DFT results

Calculations on the reaction HI* → H* + I* on Ru(0001) precovered with 1.9 (EtCp) per nm² (1.59 nm² cell) with rev-vdW-DF2 yield a I-H distance in the transition state (breaking bond) of 1.85 Å, a magnitude of the transition state's imaginary frequency (rigid slab) of 578 cm-1, a net Bader charge on the adsorbate in the transition state of -0.08 e and a zero-point correction to the forward barrier of -0.03 eV.